Task: estimate the r2SCAN+rVV10 result for P21/c ZrO₂ with 6.25% of the cations replaced by Nd, charge-balanced by O vacancies at 1.56% site concentration (cell and ions relaxed to zero stress, single Zr₃₀Nd₂O₆₃ SQS cell).
Answer: Q_Bader(Nd), mean 2.20 e, Q_Bader(Zr), mean 2.68 e and Q_Bader(O), mean -1.34 e